Calculations on CsRb2As [Pmmn] with r2SCAN yield an E$_{form}$ of -0.4 eV per atom.
With HSE06, changed by as much as spin-orbit coupling changes PBE's, we obtain for SrCd2I6 [P-3m1] (gap: HSE06, wavelength: 589, thickness: 500) a calculated band gap including spin-orbit coupling of 3.18 eV.
With r2SCAN, we obtain for EuMo$_{2}$Si$_{2}$C [P4/mmm] a mass per unit volume of 7.11 g/cm3, a formation energy with respect to competing phases of 7 meV atom⁻¹, an E$_{coh}$ of 5.48 eV per atom and a D(E$_{F}$) of 0.50 per eV per atom.
With r2SCAN, we obtain for KLiIr$_{2}$Te$_{4}$ [P$\bar{3}$m1] an E$_{form}$ of -0.6 eV per atom.
With a learned potential, on a structure that the potential relaxed and DFT didn't, we obtain for Ce2WO7 [P4/nmm] a volume after relaxation with a machine-learning interatomic potential instead of DFT of 12.18 Å³/atom, a ΔE$_{f}$ with both energy and relaxation from an ML potential instead of DFT of -3.009 eV per atom and a MLIP energy above competing phases (MLIP-relaxed structure, no DFT relaxation) of 167 meV atom⁻¹.
Calculations on AgCu$_{3}$Cl$_{4}$ [C2/m] with HSE06 yield a calculated minimum direct band gap of 3.07 eV.
With r2SCAN, we obtain for Rb$_{2}$TcOF$_{4}$ [P4/mmm] an E$_{form}$ of -2.7 eV per atom.
With r2SCAN+rVV10, we obtain for SrHgSn [P63/mmc] a mass per unit volume of 7.51 g/cm3, a formation energy with respect to competing phases of 20 meV atom⁻¹, an E$_{coh}$ of 2.70 eV per atom and a D(E$_{F}$) of 0.08 per eV per atom.